Computed values

Q: What does DFT (r2SCAN) give for the (100) surface of PdAu (Pmma)?
A: The surface energy is 1.18 J/m².

Task: estimate the DFT (r2SCAN) result for the (1 0 0) face of ordered BaHf₀.₅Ti₀.₅O₃ (P4mm).
Answer: surface energy 1.38 J/m²